Simulation summary

compound  space group  system  theory  remark  formation energy [eV]
hexagonal VNbS$_4$  P-6m2, no. 187  neutral S vacancy defect (next to 3 V), vs. pure elements, 24 atoms/cell  DFT-LDA  doubtful: it includes the strain energy of another functional's geometry  2.30